{"compound": "rutile WO₂", "space_group": "No. 136", "system": "(001) surface, 5.3 Å thin film", "method": "GGA-PBEsol", "surface energy [J/m²]": 1.52}
{"compound": "ordered W₀.₅Mo₀.₅Si₂", "space_group": "No. 74", "system": "(110) surface, 7.8 Å thin film", "method": "SevenNet-0 (machine-learned potential)", "surface energy [J/m²]": 1.67}
{"compound": "ordered Hf₀.₅Ti₀.₅Si", "space_group": "No. 11", "system": "(010) surface, 3.7 Å thin film", "method": "revPBE", "remark": "doubtful: it includes the strain energy of another functional's geometry", "surface energy [J/m²]": 1.74}
{"compound": "Ga2Ta3", "space_group": "P4/mbm", "system": "(100) surface, 10.2 Å film", "method": "GGA-PBEsol", "surface energy [J/m²]": 2.96}
{"compound": "MnCoSb₄", "space_group": "No. 10", "system": "(110) surface, 11.4 Å thin film", "method": "GGA-PBEsol", "surface energy [J/m²]": 0.90}
{"compound": "FeAl", "space_group": "No. 221", "system": "(110) surface, 8.1 Å thin film", "method": "GGA-PBEsol", "remark": "doubtful: it includes the strain energy of another functional's geometry", "surface energy [J/m²]": 2.30}
{"compound": "ordered W₀.₅Mo₀.₅", "space_group": "No. 65", "system": "(100) surface, 9.4 Å thin film", "method": "PW91", "remark": "doubtful: it includes the strain energy of another functional's geometry", "surface energy [J/m²]": 3.68}
{"compound": "rhombohedral Sb", "space_group": "No. 166", "system": "(0001) surface, 14.7 Å thin film", "method": "PET-OMAD-S (machine-learned potential)", "surface energy [J/m²]": 0.28}
{"compound": "In2GaSb2As", "space_group": "Cm", "system": "(010) surface, 4.5 Å film", "method": "GGA-PBEsol", "remark": "doubtful: it includes the strain energy of another functional's geometry", "surface energy [J/m²]": 0.44}
{"compound": "Ni3S2", "space_group": "R32", "system": "(10-11) surface, 8.1 Å film", "method": "r2SCAN+rVV10", "remark": "doubtful: it includes the strain energy of another functional's geometry", "surface energy [J/m²]": 1.05}
{"compound": "Ca₂N", "space_group": "No. 166", "system": "(112̄0) surface, 7.1 Å thin film", "method": "DFT-LDA", "remark": "doubtful: it includes the strain energy of another functional's geometry", "surface energy [J/m²]": 0.90}
{"compound": "bcc W", "system": "(110) surface, 11.3 Å thin film", "measured": "W (Im-3m): mean surface energy 2.9 J/m² (crystal-vapor)", "method": "PET-MAD-S 1.6 (machine-learned potential)", "surface energy [J/m²]": 3.52}
{"compound": "MoCo", "space_group": "No. 123", "system": "(101) surface, 4.3 Å thin film", "method": "AM05", "remark": "doubtful: it includes the strain energy of another functional's geometry", "surface energy [J/m²]": 3.00}
{"compound": "Fe₄Ni", "space_group": "No. 69", "system": "(010) surface, 6.0 Å thin film", "method": "GGA-PBEsol", "remark": "doubtful: it includes the strain energy of another functional's geometry", "surface energy [J/m²]": 2.97}
{"compound": "CoFe", "space_group": "No. 67", "system": "(010) surface, 4.0 Å thin film", "method": "EAM (force field)", "surface energy [J/m²]": 1.77}
{"compound": "CuPt-ordered InGaSb2", "space_group": "R3m", "system": "(11-20) surface, 8.9 Å film", "method": "GGA-PBEsol", "surface energy [J/m²]": 0.45}